ZrCl$_4$ on the fully Si–Cl terminated Si(111) surface, intact molecule, surface coverage 0.87 nm^-2 / r²SCAN+rVV10 / E$_{def}$,surf: 0.00 eV / adsorbate distortion energy: 0.00 eV / interaction energy between the distorted adsorbate and distorted surface: -0.34 eV / E$_c$^nl contribution to E$_{ads}$: -0.25 eV / ΔZPE of adsorption: 0.01 eV / maximum harmonic frequency of the adsorbate: 426 1/cm
CHF$_3$ on α-cristobalite SiO$_2$(101) with 2.4 trimethylsiloxy and 2.4 OH groups per nm², intact molecule, surface coverage 0.61 nm^-2 / r²SCAN+rVV10 (remark: one of several forms of this termination) / E$_{def}$,surf: 0.02 eV / adsorbate distortion energy: 0.00 eV / interaction energy between the distorted adsorbate and distorted surface: -0.43 eV / E$_c$^nl contribution to E$_{ads}$: -0.25 eV / ΔZPE of adsorption: 0.03 eV / maximum harmonic frequency of the adsorbate: 3148 1/cm
Al(tBu)3 adsorbed on hydroxylated α-Al2O3(0001), with 15.3 bridging OH per nm², intact molecule, surface coverage 0.73 nm^-2 / r²SCAN+rVV10 (remark: a bond of the surface opens) / E$_{def}$,surf: 1.63 eV / adsorbate distortion energy: 0.83 eV / interaction energy between the distorted adsorbate and distorted surface: -3.39 eV / E$_c$^nl contribution to E$_{ads}$: -0.79 eV
NF$_3$ on hydroxyl-covered monoclinic HfO$_2$ ($\bar{1}$11) with μ1-OH, bridging OH and H$_2$O densities of 2.3, 2.3 and 2.3 nm⁻², respectively, intact molecule, surface coverage 0.76 nm^-2 / r²SCAN+rVV10 (remark: at best metastable, as a reacted form is lower in r2SCAN+rVV10) / E$_{def}$,surf: 0.02 eV / adsorbate distortion energy: 0.01 eV / interaction energy between the distorted adsorbate and distorted surface: -0.51 eV / E$_c$^nl contribution to E$_{ads}$: -0.24 eV / ΔZPE of adsorption: 0.04 eV / maximum harmonic frequency of the adsorbate: 1061 1/cm